- CoNi3 (P-6m2), +0.5% biaxial strain in the (0001) plane: r2SCAN+rVV10 V/N 10.5 A^3/atom
- RbKNaP (P63mc): HSE06 hybrid DFT V/N 32.5 A^3/atom